## (2×1)-reconstructed Si(100) surface with each dimer atom capped by a single Cl, etch step (*Si)2(*SiCl)SiCl + ClF3(g) → (*Si)2SiClF + *SiCl(ClF2) (ClF3 breaking the Si-Si dimer bond), 1.18 nm² surface cell
r2SCAN+rVV10 results
change in outward dipole moment per cell after the reaction step and removal of any gaseous product, relative to the surface before the step: -0.52 e Å